First-principles data

With PBEsol ΔSCF on r²SCAN+rVV10 geometries, we obtain for a Xe atom (in FXe; bonded to F, and to C of the surface) of reacted XeF2 (split into CH3FXe (with CH3 from the slab, with no bond to the surface) and F (on Si)) on CH₃-functionalized α-cristobalite SiO₂(101) with 4.9 Si–CH₃ sites/nm² (adsorbed at an areal density of 0.61/nm²) (remark: not checked against measurements; other products may be lower) a Xe 3d5/2 BE shift from Xe with 2 bonded F neighbors in XeF₂ vapor of -2.78 eV.
Calculations on an O atom (bonded to 2 In and 2 Zn; 3.44 Å from the defect) at an O vacancy (charge +2; the missing O was bonded to 2 In and 1 Zn; nearest metals In at 2.0 Å, In at 2.1 Å, Zn at 2.3 Å, Ga at 3.1 Å and Zn at 3.2 Å) in amorphous InGaZnO₄ with a low mass density of 5.24 g cm⁻³ with r2SCAN meta-GGA (remark: not checked against measurements; a learned potential made the glass; includes a lasting rearrangement of the glass; without the cell's charged background, about 0.2 eV higher per unit of positive charge; with the core hole its sign may differ) yield an initial-state O 1s core-level shift (CLS) from the mean O binding energy in the defect-free film of 0.05 eV and an initial-state O 1s core-level binding energy shift relative to the same atom in the defect-free structure of 0.15 eV.